DFT results

In experiments on Fe3Si (Fm-3m), the Debye temperature is 477 K. vdW-DF2 gives gupeiite (triiron silicide) a vL of 6.42 km s⁻¹, a transverse speed of sound of 3.29 km s⁻¹ and a Debye characteristic temperature of 476 K.
r²SCAN+rVV10 predicts that B2 iron monoaluminide has an atomisation energy per atom of 4.53 eV per atom.
PBE0 predicts that DyFeO3 orthoferrite (remark: 4f moments left out) has a local spin moment on Fe of 3.98 Bohr magnetons.
HSE06, corrected for spin-orbit coupling predicts that silicon tetraiodide (SiI4) (space group Pa-3) has a calculated direct band gap of 3.80 eV.